{"compound": "Ca3Sc2Si3O12", "space_group": "Ia-3d", "method": "r²SCAN with spin–orbit coupling", "valence spin splitting [meV]": 0.00, "valence spin splitting coefficient α [eV Å]": 0.00, "conduction spin splitting [meV]": 0.00, "conduction spin splitting coefficient α [eV Å]": 0.00}
{"compound": "monoclinic Sr₃Hf₂ZrAs₆", "space_group": "C2/m, #12", "method": "r2SCAN", "electrons per atom (filled shells, Hf 5d)": 2.7, "electrons per atom (filled shells, Zr 4d)": 2.7, "electrons per atom (filled shells, As 4s)": 1.6, "band centre from the Fermi level (filled shells, As 4s) [eV]": -10.51, "electrons per atom (filled shells, As 4p)": 4.3, "band centre from the Fermi level (filled shells, As 4p) [eV]": -2.44}
{"compound": "orthorhombic MnSn₂Se₃", "space_group": "Pnma, #62", "method": "r²SCAN+rVV10", "sizes of spin moments (with spin-orbit coupling, Mn) [μB]": 4.17}
{"compound": "cubic Ta₄Ni₂C", "space_group": "Fd3̄m, #227", "method": "r2SCAN", "unscreened plasma energy of free electrons [eV]": 1.84, "lowest plasmon [eV]": 21.34, "sunlight absorbed by an opaque piece [%]": 46, "daylight through a 10 nm film [%]": 21, "mean interband ε2 from 800 to 2500 nm": 36}
{"compound": "monoclinic C₈H₁₄O₄", "space_group": "P2₁/c, #14", "method": "r²SCAN+rVV10", "electron mass (along a) [m_e]": 1.4}
{"compound": "orthorhombic KCuNiF₆", "space_group": "Ima2, #46", "method": "r²SCAN+U", "nearest neighbours (Cu–F) [Å]": 1.87, "nearest neighbours (Ni–F) [Å]": 1.96, "nearest neighbours (K–F) [Å]": 2.68}
{"compound": "tetragonal La₂PtAu₃Zn₄", "space_group": "P4̄m2, #115", "method": "r2SCAN", "absorption of a small sphere in water (400 to 700 nm) [μm²/μm³]": 26, "absorption of a small sphere in water (700 to 1350 nm) [μm²/μm³]": 4.3}
{"compound": "rhombohedral La₆RuIr₂Au", "space_group": "R3, #146", "method": "r2SCAN", "field gradient Vzz (Ru) [×10²¹ V/m²]": -3.51, "field gradient's asymmetry (Ru)": 0.00, "quadrupole coupling size (Ru) [MHz]": 39.0, "highest NQR line (Ru) [MHz]": 11.7}
{"compound": "tetragonal HfCuSn₂", "space_group": "P4/nmm, #129", "method": "r2SCAN", "mean interband ε2 from 800 to 2500 nm": 29}
{"compound": "orthorhombic KPd₂F₅", "space_group": "Pnma, #62", "method": "r2SCAN", "net moment [μB/atom]": 0.00}
{"compound": "PtTeBr2", "space_group": "P-1", "method": "r²SCAN+rVV10", "hole mass (at 19° from [11−1]) [m_e]": 0.71, "hole mass (at 26° from [1−11]) [m_e]": 1.1, "hole mass (at 17° from [011]) [m_e]": 1.9}
{"compound": "monoclinic HgRhTeO₆", "space_group": "C2/c, #15", "method": "r2SCAN", "volume [Å³/atom]": 12.8}
{"compound": "cubic TaNb₂W", "space_group": "F4̄3m, #216", "method": "r2SCAN", "colour CIELAB (L*)": 77, "colour CIELAB (a*)": 0.00, "colour CIELAB (b*)": 0.00, "colour CIELAB (C*)": 0.00}
{"compound": "Ni6AlAs", "space_group": "P4/mmm", "method": "r2SCAN", "interband ε2 (3 eV)": 9.5, "interband ε2 (5 eV)": 10}
{"compound": "orthorhombic Rb₂KAgCl₄", "space_group": "Cmcm, #63", "method": "HSE06", "theoretical least direct gap [eV]": 4.62, "theoretical band gap with spin-orbit coupling [eV]": 4.59}
{"compound": "KH3PO3F", "space_group": "P21/c", "method": "r2SCAN", "energy of formation [eV/atom]": -1.77}
{"compound": "La4Pt6O19", "space_group": "I23", "method": "r2SCAN", "mean Bader charge (La) [e]": 2.25, "mean Bader charge (Pt) [e]": 1.68, "mean Bader charge (O) [e]": -1.01}
{"compound": "orthorhombic CaPtAl₄", "space_group": "Pmma, #51", "method": "r2SCAN", "mean Bader basin volume (Ca) [Å³]": 14.0, "mean Bader basin volume (Pt) [Å³]": 39.7, "mean Bader basin volume (Al) [Å³]": 14.6}
{"compound": "monoclinic NaVO₂(IO₃)₂·H₂O", "space_group": "P2₁, #4", "method": "r²SCAN+rVV10", "hole mass (along b) [m_e]": 7.0, "hole mass (at 5° from [101]) [m_e]": 10, "hole mass (at 6° from [10−1]) [m_e]": 31}
{"compound": "orthorhombic Cr₂SnTeO₈", "space_group": "Cmmm, #65", "method": "r²SCAN+U", "bulk modulus [GPa]": 215}
{"compound": "NbVNi14", "space_group": "P4/mmm", "method": "r2SCAN", "plasma frequency [eV]": 2.64, "rms Fermi velocity [×10⁵ m/s]": 1.89, "resistivity times mean free path [×10⁻¹⁶ Ω m²]": 17.7, "lowest plasma frequency [eV]": 2.06, "highest plasma frequency [eV]": 2.89, "resistivity times mean free path along best axis [×10⁻¹⁶ Ω m²]": 15.5}
{"compound": "triclinic K₂Tl(HF₂)F₄", "space_group": "P1̄, #2", "method": "HSE06", "theoretical band gap [eV]": 4.86}
{"compound": "L21 Rh₂HfIn", "method": "r2SCAN", "permittivity at 633 nm (ε1)": 3.0, "permittivity at 633 nm (ε2)": 15}
{"compound": "triclinic MgMn₅Cr(PO₄)₆", "space_group": "P1, #1", "method": "r²SCAN+U", "electron density of states mass [m_e]": 1.9, "effective density of conduction states at 300 K [per cm³]": 6.7e+19, "distance to the next conduction band of its spin [eV]": 0.72, "distance to the conduction bottom of the other spin [eV]": 0.21, "hole mass [m_e]": 5.4, "hole density of states mass [m_e]": 4.3}